DFT results

| crystal | space group | system | method | remark | result |
|---|---|---|---|---|---|
| monoclinic SnZrS$_{4}$ | C2/m, no. 12 | free-standing 2D crystal, 1 layer thick | r2SCAN+rVV10 | - | electron affinity 5.30 eV |
| trigonal ScY$_{3}$C$_{2}$Se$_{2}$ | P3m1, no. 156 | (11$\bar{2}$0) surface plane, 9.1 Å thin film | r2SCAN+D3(BJ)-ATM | doubtful: it includes the strain energy of another functional's geometry | surface energy 1.57 J/m2 |